* CaTi2GeO6 [Fm-3m], at 9 GPa: GGA-PBEsol a 7.576 Å, density ρ 4.650 g/cm^3, mean distance to the closest neighbouring atom 2.051 Å, minimum distance from Ge to its nearest neighbors 2.679 Å, longest Ge–neighbour distance in the first coordination sphere 2.679 Å, change in cell volume -4.168 %
* Zr3Sn [#225]: r2SCAN meta-GGA enthalpy of formation -0.23 eV/atom